Simulation summary

Crystal	Space group	Functional	Calculated smallest valence-to-conduction band separation at the same k-point [eV]
CdMgRb2Br6	P4/m	DFT-HSE06	3.45
BiSr2H	P4/mmm	DFT-HSE06	0.87